DFT results

r2SCAN meta-GGA predicts that Rb2In2B2P4O16(OH)2 in No. 2 has an energy above hull (E_hull) of 0.0 meV atom⁻¹, a cohesive energy per atom of 5.24 eV atom⁻¹ and a crystallographic density D_x of 3.72 g/cm3.
r2SCAN meta-GGA gives Li5Cu4P6 in No. 71 a reflectance at 450 nm of 32 %, a reflectance at 550 nm of 23 %, a reflectance at 633 nm of 20 % and a reflectance at 650 nm of 20 %.